Calculated properties

Calculations on a C atom (in a molecule with no bond to the surface; bonded to 3 C and Ru; one of 2 alike) of intact adsorbed tricarbonyl(2,3-dimethylbutadiene)ruthenium on amorphous Al2O3 with 7.2 OH per nm² (coverage 0.90 per nm²) with r2SCAN ΔSCF on r2SCAN+rVV10 geometries (remark: not checked against measurements; one small patch, and a learned potential made the glass; the surface is metastable, as it has a lower form) yield a core-level C 1s binding-energy shift (relative to C bonded to 3 C and Ru in gaseous Ru(dmbd)(CO)3) of -0.47 eV, an initial-state part of the C 1s shift (relative to C bonded to 3 C and Ru in gaseous Ru(dmbd)(CO)3) of 0.28 eV and a final-state (screening) part of the C 1s shift (relative to C bonded to 3 C and Ru in gaseous Ru(dmbd)(CO)3) of -0.75 eV.